First-principles data

Q: What does r2SCAN+rVV10 give for Mo(CO)6 adsorbed on (101) surface of α-cristobalite SiO₂ with 4.9 Si–H bonds per nm² (A = 1.63 nm² per cell)?
A: The d_min(O_molecule–Si_surface) is 3.43 Å and the Q_Bader(adsorbate) is -0.02 e.

Task: estimate the transition-state theory on rev-vdW-DF2//r2SCAN+rVV10 result for the reaction [C5H7O2]* + CoCp(CO)2 → [C5H7O2]Co(C5H5)(CO)* + CO (CoCp(CO)2 = dicarbonyl(cyclopentadienyl)cobalt) at a full inhibitor layer of acetylacetone (enol) (bound by Hacac → C5H7O2* + ½ H2; 2.7 per nm²) on bare Cu(111) slab (A = 1.48 nm², P = 10 Pa) (remark: not checked against measurements; a higher saddle may lie on the way; no saddle was found; the products lie above the transition state; with estimated vibrations).
Answer: common logarithm of the net per-site reaction rate in s⁻¹ at 150 °C, competition from other reactions ignored -20.0, common logarithm of the net per-site reaction rate in s⁻¹ at 250 °C, competition from other reactions ignored -15.9 and common logarithm of the net per-site reaction rate in s⁻¹ at 350 °C, competition from other reactions ignored -13.1

Q: What does transition-state theory on r2SCAN+rVV10 give for the reaction [C9H22NO3Si]* + Ru(tmm)(CO)3 → [C9H22NO3Si]Ru(tmm)(CO)2* + CO (Ru(tmm)(CO)3 = tricarbonyl(trimethylenemethane)ruthenium) at a full inhibitor layer of (3-aminopropyl)triethoxysilane (bound by APTES → SiC9H22NO3* + ½ H2; 1.3 per nm²) on bare Ru(0001) (1.57 nm² cell, gas at 10 Pa) (remark: not checked against measurements; from a constrained structure, not a true saddle; the final products' energy is unknown; with estimated vibrations)?
A: The common logarithm of the net per-site reaction rate in s⁻¹ at 150 °C, competition from other reactions ignored is -23.0, the common logarithm of the net per-site reaction rate in s⁻¹ at 250 °C, competition from other reactions ignored is -18.9 and the common logarithm of the net per-site reaction rate in s⁻¹ at 350 °C, competition from other reactions ignored is -16.0.

Q: What does transition-state theory on rev-vdW-DF2//r2SCAN+rVV10 give for the reaction Mo(MeCp)(CO)2(NO) → O* + C8H7MoNO2* (Mo(MeCp)(CO)2(NO) = dicarbonyl(methylcyclopentadienyl)(nitrosyl)molybdenum) at a full inhibitor layer of aniline (bound by aniline → C6H6N* + ½ H2; 4.5 per nm²) on TiN (100), bare (A = 1.78 nm², P = 10 Pa) (remark: not checked against measurements; from a constrained structure, not a true saddle; its electronic state is in doubt; the final products' energy is unknown; with estimated vibrations)?
A: The common logarithm of the net per-site reaction rate in s⁻¹ at 150 °C, competition from other reactions ignored is -45.9, the common logarithm of the net per-site reaction rate in s⁻¹ at 250 °C, competition from other reactions ignored is -37.8 and the common logarithm of the net per-site reaction rate in s⁻¹ at 350 °C, competition from other reactions ignored is -32.3.

Q: What does optB88-vdW//r2SCAN+rVV10 give for the reaction MoF6 → MoF5* + F* at a full inhibitor layer of acetylacetone (enol) (bound by Hacac → C5H7O2* + ½ H2; 3.3 per nm²) on bare Mo(110) slab (A = 1.54 nm² per cell) (remark: not checked against measurements; the adsorbed precursor is ionized, so this holds only at about one per cell)?
A: The barrier height measured from the adsorbed state is 1.80 eV.

Task: estimate the r2SCAN+rVV10 result for the reaction Mo(CO)6 → Mo(CO)5* + CO on θ-TaN(0001), with a full layer of NH in the places of the next N (0.89 nm² cell) (remark: this method missed its lab check on barriers; a structure isn't fully relaxed).
Answer: barrier height measured from the adsorbed state 1.38 eV and E_TS relative to the separated reactants 0.91 eV

Q: What does transition-state theory on ωB97M-V//r2SCAN+rVV10 give for the reaction O-H* + ZnEt2 → O-ZnEt* + C2H6 (ZnEt2 = diethylzinc) at a full inhibitor layer of aniline (bound by aniline + OH* → C6H6N* + H2O; 4.5 per nm²) on amorphous Al₂O₃ film surface with an areal OH density of 7.2/nm² (A = 1.11 nm², P = 10 Pa) (remark: not checked against measurements; one patch of a glass that a learned potential made; the slab has a lower form; with estimated vibrations)?
A: The Arrhenius activation energy for reaction from the adsorbed state (250 °C) is 1.79 eV, the log10[k(250 °C)/s⁻¹] for the adsorbed precursor state reacting is -5.6, the log10 of the back-reaction rate constant in s⁻¹ at 250 °C is -13.6 and the log10 of the probability of reaction per gas-surface collision at 250 °C is -18.5.

Q: What does transition-state theory on r2SCAN+rVV10 give for the reaction MoO2Cl2 → MoO2Cl* + Cl* on O-precovered W(110) (θ = 0.5 ML, threefold hollows, 2×1 structure) (A = 1.13 nm², P = 10 Pa) (remark: this method missed its lab check on sticking probabilities; a bond of the adsorbed molecule is much longer than in the gas; a lower path may exist; a structure isn't fully relaxed; other bonds change too; the product can fall back, so it assumes a further step that takes 1 s)?
A: The common logarithm of the net per-site reaction rate in s⁻¹ at 150 °C, competition from other reactions ignored is 4.2, the common logarithm of the net per-site reaction rate in s⁻¹ at 250 °C, competition from other reactions ignored is 4.0, the common logarithm of the net per-site reaction rate in s⁻¹ at 350 °C, competition from other reactions ignored is 3.7 and the common logarithm of the net per-site reaction rate in s⁻¹ at 450 °C, competition from other reactions ignored is 3.3.